DFT results

crystal, space group, system, theory, remark, result
ZrSiO4, I41/amd, In on Zr's site, DD-RSH-CAM, a lower state may be missing; a charge may not be stable; this method missed its lab check on levels, ZPL energy for electron capture by the 0 charge state 6.40 eV; Franck-Condon shift d_FC for capture of an electron by a center of charge 0 1.55 eV; mean phonon energy E_ph for capture of an electron by the 0 charge state 73 meV; lower limit on the Huang–Rhys factor for electron capture by a center of charge 0 21.1; classical electron capture barrier ΔE_b (initial charge 0) 3.80 eV; luminescence peak if a centre of charge 0 captures an electron radiatively 4.85 eV
layer of NH adsorbed on the silicon/titanium-terminated (131) face of TiSi2 in the C54 structure (indexed with a < b < c), -, 1.11 nm² of surface per periodic cell, rev-vdW-DF2, not checked against measurements, "E_form per adsorbate (mean, 0.9 nm⁻², reference states NH3(g), H2(g)) -1.26 eV; E_form per adsorbate (mean, 3.6 nm⁻², reference states NH3(g), H2(g)) -1.16 eV; E_form per adsorbate (mean, 5.4 nm⁻², reference states NH3(g), H2(g)) -1.07 eV; E_form per adsorbate (mean, 7.2 nm⁻², reference states NH3(g), H2(g)) -0.92 eV; E_form per adsorbate (mean, 9.0 nm⁻², reference states NH3(g), H2(g)) -0.75 eV"